Simulation summary

gas-phase reaction Y(MeCp)3 + NH3 → Y(MeCp)2(NH2) + MeCpH / transition-state theory on ωB97M(2)//PBE0-D3(BJ) (remark: not checked against measurements; the saddle lies below the separated products; the barrier from the reactants' complex may be much higher) / log10 of the effective first-order rate constant in s⁻¹ for 100 Pa of coreactant at 200 °C: -4.4 / log10 of the effective first-order rate constant in s⁻¹ for 100 Pa of coreactant at 300 °C: -3.1 / log10 of the effective first-order rate constant in s⁻¹ for 100 Pa of coreactant at 400 °C: -2.2
gas-phase reaction Hf(OEt)4 + H2O → Hf(OH)(OEt)3 + EtOH / transition-state theory on r²SCAN-D4//PBE0-D3(BJ) (remark: not checked against measurements; the saddle lies below the separated products; the reactants first form a complex; the barrier from the reactants' complex may be much higher) / log10 of the effective first-order rate constant in s⁻¹ for 100 Pa of coreactant at 200 °C: 3.2 / log10 of the effective first-order rate constant in s⁻¹ for 100 Pa of coreactant at 300 °C: 2.9 / log10 of the effective first-order rate constant in s⁻¹ for 100 Pa of coreactant at 400 °C: 2.6
gas-phase reaction Ge(OMe)4 + H2S → Ge(OMe)3(SH) + MeOH / transition-state theory on PBE0-D3(BJ) (remark: not checked against measurements; the barrier from the reactants' complex may be much higher) / log10 of the effective first-order rate constant in s⁻¹ for 100 Pa of coreactant at 200 °C: -4.6 / log10 of the effective first-order rate constant in s⁻¹ for 100 Pa of coreactant at 300 °C: -3.3 / log10 of the effective first-order rate constant in s⁻¹ for 100 Pa of coreactant at 400 °C: -2.4
gas-phase reaction Zn(OiPr)2 + H2O → Zn(OH)(OiPr) + iPrOH / transition-state theory on ωB97M(2)//PBE0-D3(BJ) (remark: not checked against measurements; the saddle lies below the separated products; the reactants first form a complex; the barrier from the reactants' complex may be much higher) / log10 of the effective first-order rate constant in s⁻¹ for 100 Pa of coreactant at 200 °C: 3.8 / log10 of the effective first-order rate constant in s⁻¹ for 100 Pa of coreactant at 300 °C: 3.5 / log10 of the effective first-order rate constant in s⁻¹ for 100 Pa of coreactant at 400 °C: 3.3
gas-phase reaction TiF4 + H2S → TiF3(SH) + HF / transition-state theory on ωB97M(2)//PBE0-D3(BJ) (remark: not checked against measurements; the saddle lies below the separated products; the barrier from the reactants' complex may be much higher) / log10 of the effective first-order rate constant in s⁻¹ for 100 Pa of coreactant at 200 °C: -6.2 / log10 of the effective first-order rate constant in s⁻¹ for 100 Pa of coreactant at 300 °C: -4.5 / log10 of the effective first-order rate constant in s⁻¹ for 100 Pa of coreactant at 400 °C: -3.4
gas-phase reaction SiMe3(NEt2) + HF → SiMe2F(NEt2) + CH4 / transition-state theory on ωB97M-V//PBE0-D3(BJ) (remark: not checked against measurements; the barrier from the reactants' complex may be much higher) / log10 of the effective first-order rate constant in s⁻¹ for 100 Pa of coreactant at 200 °C: -12.5 / log10 of the effective first-order rate constant in s⁻¹ for 100 Pa of coreactant at 300 °C: -9.9 / log10 of the effective first-order rate constant in s⁻¹ for 100 Pa of coreactant at 400 °C: -8.1
gas-phase reaction SiMe3(OEt) + H2O → SiMe2(OH)(OEt) + CH4 / transition-state theory on PBE0-D3(BJ) (remark: not checked against measurements; the barrier from the reactants' complex may be much higher) / log10 of the effective first-order rate constant in s⁻¹ for 100 Pa of coreactant at 200 °C: -17.4 / log10 of the effective first-order rate constant in s⁻¹ for 100 Pa of coreactant at 300 °C: -14.0 / log10 of the effective first-order rate constant in s⁻¹ for 100 Pa of coreactant at 400 °C: -11.6
the gas-phase reaction Zr(MeCp)2Me(OMe) + HF → Zr(MeCp)2MeF + MeOH / transition-state theory on CCSD(T)//PBE0-D3(BJ) (remark: not checked against measurements; the reactants first form a complex; the barrier from the reactants' complex may be much higher) / log10 of the effective first-order rate constant in s⁻¹ for 100 Pa of coreactant at 200 °C: 4.8 / log10 of the effective first-order rate constant in s⁻¹ for 100 Pa of coreactant at 300 °C: 4.3 / log10 of the effective first-order rate constant in s⁻¹ for 100 Pa of coreactant at 400 °C: 3.9
gas-phase reaction Ta(NtBu)(NMe2)3 + H2O → Ta(NtBu)(NMe2)2(OH) + HNMe2 / transition-state theory on ωB97M(2)//PBE0-D3(BJ) (remark: not checked against measurements; the reactants first form a complex; the barrier from the reactants' complex may be much higher) / log10 of the effective first-order rate constant in s⁻¹ for 100 Pa of coreactant at 200 °C: 2.9 / log10 of the effective first-order rate constant in s⁻¹ for 100 Pa of coreactant at 300 °C: 2.8 / log10 of the effective first-order rate constant in s⁻¹ for 100 Pa of coreactant at 400 °C: 2.7
gas-phase reaction Zr(OMe)4 + NH3 → Zr(NH2)(OMe)3 + MeOH / transition-state theory on CCSD(T)//PBE0-D3(BJ) (remark: not checked against measurements; the saddle lies below the separated products; the barrier from the reactants' complex may be much higher) / log10 of the effective first-order rate constant in s⁻¹ for 100 Pa of coreactant at 200 °C: -1.6 / log10 of the effective first-order rate constant in s⁻¹ for 100 Pa of coreactant at 300 °C: -0.7 / log10 of the effective first-order rate constant in s⁻¹ for 100 Pa of coreactant at 400 °C: 0.0
gas-phase reaction TaH5 + HF → TaH4F + H2 / transition-state theory on CCSD(T)//PBE0-D3(BJ) (remark: not checked against measurements; the reactants first form a complex; the barrier from the reactants' complex may be much higher) / log10 of the effective first-order rate constant in s⁻¹ for 100 Pa of coreactant at 200 °C: 6.9 / log10 of the effective first-order rate constant in s⁻¹ for 100 Pa of coreactant at 300 °C: 6.3 / log10 of the effective first-order rate constant in s⁻¹ for 100 Pa of coreactant at 400 °C: 5.8
gas-phase reaction AsCl3 + NH3 → AsCl2(NH2) + HCl / transition-state theory on ωB97M-V//PBE0-D3(BJ) (remark: not checked against measurements; the barrier from the reactants' complex may be much higher) / log10 of the effective first-order rate constant in s⁻¹ for 100 Pa of coreactant at 200 °C: -1.1 / log10 of the effective first-order rate constant in s⁻¹ for 100 Pa of coreactant at 300 °C: -0.4 / log10 of the effective first-order rate constant in s⁻¹ for 100 Pa of coreactant at 400 °C: 0.1
gas-phase reaction HfCp2Me2 + NH3 → HfCp2Me(NH2) + CH4 / transition-state theory on r²SCAN-D4//PBE0-D3(BJ) (remark: not checked against measurements; the barrier from the reactants' complex may be much higher) / log10 of the effective first-order rate constant in s⁻¹ for 100 Pa of coreactant at 200 °C: -5.9 / log10 of the effective first-order rate constant in s⁻¹ for 100 Pa of coreactant at 300 °C: -4.5 / log10 of the effective first-order rate constant in s⁻¹ for 100 Pa of coreactant at 400 °C: -3.5
gas-phase reaction Zr(MeCp)2Me(OMe) + H2O → Zr(MeCp)2(OH)(OMe) + CH4 / transition-state theory on ωB97M-V//PBE0-D3(BJ) (remark: not checked against measurements; the barrier from the reactants' complex may be much higher) / log10 of the effective first-order rate constant in s⁻¹ for 100 Pa of coreactant at 200 °C: -3.5 / log10 of the effective first-order rate constant in s⁻¹ for 100 Pa of coreactant at 300 °C: -2.5 / log10 of the effective first-order rate constant in s⁻¹ for 100 Pa of coreactant at 400 °C: -1.8
the gas-phase reaction Si(OMe)4 + H2O → Si(OH)(OMe)3 + MeOH / transition-state theory on ωB97M-V//PBE0-D3(BJ) (remark: not checked against measurements; the barrier from the reactants' complex may be much higher) / log10 of the effective first-order rate constant in s⁻¹ for 100 Pa of coreactant at 200 °C: -8.3 / log10 of the effective first-order rate constant in s⁻¹ for 100 Pa of coreactant at 300 °C: -6.5 / log10 of the effective first-order rate constant in s⁻¹ for 100 Pa of coreactant at 400 °C: -5.1
the gas-phase reaction Sr(dmap)2 + H2O → Sr(OH)(dmap) + Hdmap, dmap: 1-dimethylamino-2-propoxo / transition-state theory on CCSD(T)//PBE0-D3(BJ) (remark: not checked against measurements; the saddle lies below the separated products; the reactants first form a complex; the barrier from the reactants' complex may be much higher) / log10 of the effective first-order rate constant in s⁻¹ for 100 Pa of coreactant at 200 °C: 4.1 / log10 of the effective first-order rate constant in s⁻¹ for 100 Pa of coreactant at 300 °C: 5.2 / log10 of the effective first-order rate constant in s⁻¹ for 100 Pa of coreactant at 400 °C: 5.9
gas-phase reaction SiMe3(OMe) + HF → SiMe3F + MeOH / transition-state theory on ωB97M-V//PBE0-D3(BJ) (remark: not checked against measurements; the barrier from the reactants' complex may be much higher) / log10 of the effective first-order rate constant in s⁻¹ for 100 Pa of coreactant at 200 °C: -5.2 / log10 of the effective first-order rate constant in s⁻¹ for 100 Pa of coreactant at 300 °C: -3.9 / log10 of the effective first-order rate constant in s⁻¹ for 100 Pa of coreactant at 400 °C: -3.0
gas-phase reaction SiHCl3 + HF → SiFCl3 + H2 / transition-state theory on r²SCAN-D4//PBE0-D3(BJ) (remark: not checked against measurements; the barrier from the reactants' complex may be much higher) / log10 of the effective first-order rate constant in s⁻¹ for 100 Pa of coreactant at 200 °C: -10.4 / log10 of the effective first-order rate constant in s⁻¹ for 100 Pa of coreactant at 300 °C: -8.0 / log10 of the effective first-order rate constant in s⁻¹ for 100 Pa of coreactant at 400 °C: -6.3
gas-phase reaction RhCp(C2H4)2 + NH3 → Rh(NH2)(C2H4)2 + CpH / transition-state theory on ωB97M(2)//PBE0-D3(BJ) (remark: not checked against measurements; the saddle lies below the separated products; the barrier from the reactants' complex may be much higher) / log10 of the effective first-order rate constant in s⁻¹ for 100 Pa of coreactant at 200 °C: -18.1 / log10 of the effective first-order rate constant in s⁻¹ for 100 Pa of coreactant at 300 °C: -14.6 / log10 of the effective first-order rate constant in s⁻¹ for 100 Pa of coreactant at 400 °C: -12.1
the gas-phase reaction MoBr4 + SiH4 → MoHBr3 + SiH3Br / transition-state theory on PBE0-D3(BJ) (remark: not checked against measurements; oxidative addition wasn't searched) / log10 of the effective first-order rate constant in s⁻¹ for 100 Pa of coreactant at 200 °C: -6.0 / log10 of the effective first-order rate constant in s⁻¹ for 100 Pa of coreactant at 300 °C: -4.3 / log10 of the effective first-order rate constant in s⁻¹ for 100 Pa of coreactant at 400 °C: -3.1
the gas-phase reaction SiH(NMe2)3 + HF → SiHF(NMe2)2 + HNMe2 / transition-state theory on PBE0-D3(BJ) (remark: not checked against measurements; the barrier from the reactants' complex may be much higher) / log10 of the effective first-order rate constant in s⁻¹ for 100 Pa of coreactant at 200 °C: 1.9 / log10 of the effective first-order rate constant in s⁻¹ for 100 Pa of coreactant at 300 °C: 1.9 / log10 of the effective first-order rate constant in s⁻¹ for 100 Pa of coreactant at 400 °C: 2.0
gas-phase reaction Zr(NEtMe)4 + HF → ZrF(NEtMe)3 + HNEtMe / transition-state theory on r²SCAN-D4//PBE0-D3(BJ) (remark: not checked against measurements; the reactants first form a complex; the barrier from the reactants' complex may be much higher) / log10 of the effective first-order rate constant in s⁻¹ for 100 Pa of coreactant at 400 °C: 6.3
gas-phase reaction Al(OtBu)3 + H2S → Al(OtBu)2(SH) + tBuOH / transition-state theory on ωB97M(2)//PBE0-D3(BJ) (remark: not checked against measurements; the saddle lies below the separated products; the reactants first form a complex; the barrier from the reactants' complex may be much higher) / log10 of the effective first-order rate constant in s⁻¹ for 100 Pa of coreactant at 200 °C: 4.2 / log10 of the effective first-order rate constant in s⁻¹ for 100 Pa of coreactant at 300 °C: 3.9 / log10 of the effective first-order rate constant in s⁻¹ for 100 Pa of coreactant at 400 °C: 3.7
gas-phase reaction AsH3 + NH3 → AsH2(NH2) + H2 / transition-state theory on ωB97M(2)//PBE0-D3(BJ) (remark: not checked against measurements; the barrier from the reactants' complex may be much higher) / log10 of the effective first-order rate constant in s⁻¹ for 100 Pa of coreactant at 200 °C: -24.6 / log10 of the effective first-order rate constant in s⁻¹ for 100 Pa of coreactant at 300 °C: -19.7 / log10 of the effective first-order rate constant in s⁻¹ for 100 Pa of coreactant at 400 °C: -16.2
the gas-phase reaction SiMe2(OMe)2 + H2O → SiMe2(OH)(OMe) + MeOH / transition-state theory on ωB97M-V//PBE0-D3(BJ) (remark: not checked against measurements; the barrier from the reactants' complex may be much higher) / log10 of the effective first-order rate constant in s⁻¹ for 100 Pa of coreactant at 200 °C: -10.0 / log10 of the effective first-order rate constant in s⁻¹ for 100 Pa of coreactant at 300 °C: -7.9 / log10 of the effective first-order rate constant in s⁻¹ for 100 Pa of coreactant at 400 °C: -6.5
gas-phase reaction PMe3 + NH3 → PMe2(NH2) + CH4 / transition-state theory on r²SCAN-D4//PBE0-D3(BJ) (remark: not checked against measurements; the barrier from the reactants' complex may be much higher) / log10 of the effective first-order rate constant in s⁻¹ for 100 Pa of coreactant at 200 °C: -27.0 / log10 of the effective first-order rate constant in s⁻¹ for 100 Pa of coreactant at 300 °C: -21.7 / log10 of the effective first-order rate constant in s⁻¹ for 100 Pa of coreactant at 400 °C: -17.9
the gas-phase reaction PdCp(allyl) + H2 → Pd(allyl)H + CpH / transition-state theory on r²SCAN-D4//PBE0-D3(BJ) (remark: not checked against measurements; the saddle lies below the separated products; oxidative addition wasn't searched) / log10 of the effective first-order rate constant in s⁻¹ for 100 Pa of coreactant at 200 °C: -5.2 / log10 of the effective first-order rate constant in s⁻¹ for 100 Pa of coreactant at 300 °C: -3.5 / log10 of the effective first-order rate constant in s⁻¹ for 100 Pa of coreactant at 400 °C: -2.4
gas-phase reaction La(OiPr)3 + NH3 → La(NH2)(OiPr)2 + iPrOH / transition-state theory on PBE0-D3(BJ) (remark: not checked against measurements; the saddle lies below the separated products; the reactants first form a complex; the barrier from the reactants' complex may be much higher) / log10 of the effective first-order rate constant in s⁻¹ for 100 Pa of coreactant at 200 °C: -0.8 / log10 of the effective first-order rate constant in s⁻¹ for 100 Pa of coreactant at 300 °C: 1.0 / log10 of the effective first-order rate constant in s⁻¹ for 100 Pa of coreactant at 400 °C: 2.3
gas-phase reaction InMe3 + HF → InMe2F + CH4 / transition-state theory on r²SCAN-D4//PBE0-D3(BJ) (remark: not checked against measurements; the barrier from the reactants' complex may be much higher) / log10 of the effective first-order rate constant in s⁻¹ for 100 Pa of coreactant at 200 °C: 5.3 / log10 of the effective first-order rate constant in s⁻¹ for 100 Pa of coreactant at 300 °C: 5.0 / log10 of the effective first-order rate constant in s⁻¹ for 100 Pa of coreactant at 400 °C: 4.7
gas-phase reaction Ru(EtCp)2 + H2 → Ru(EtCp)H + EtCpH / transition-state theory on CCSD(T)//PBE0-D3(BJ) (remark: not checked against measurements; the saddle lies below the separated products; oxidative addition wasn't searched) / log10 of the effective first-order rate constant in s⁻¹ for 100 Pa of coreactant at 200 °C: -29.2 / log10 of the effective first-order rate constant in s⁻¹ for 100 Pa of coreactant at 300 °C: -22.0 / log10 of the effective first-order rate constant in s⁻¹ for 100 Pa of coreactant at 400 °C: -17.8
gas-phase reaction SiMe2(NMe2)2 + HF → SiMeF(NMe2)2 + CH4 / transition-state theory on CCSD(T)//PBE0-D3(BJ) (remark: not checked against measurements; the barrier from the reactants' complex may be much higher) / log10 of the effective first-order rate constant in s⁻¹ for 100 Pa of coreactant at 200 °C: -14.0 / log10 of the effective first-order rate constant in s⁻¹ for 100 Pa of coreactant at 300 °C: -11.2 / log10 of the effective first-order rate constant in s⁻¹ for 100 Pa of coreactant at 400 °C: -9.2
gas-phase reaction TiI4 + H2O → TiI3(OH) + HI / transition-state theory on ωB97M(2)//PBE0-D3(BJ) (remark: not checked against measurements; the barrier from the reactants' complex may be much higher) / log10 of the effective first-order rate constant in s⁻¹ for 100 Pa of coreactant at 200 °C: -3.4 / log10 of the effective first-order rate constant in s⁻¹ for 100 Pa of coreactant at 300 °C: -2.1 / log10 of the effective first-order rate constant in s⁻¹ for 100 Pa of coreactant at 400 °C: -1.2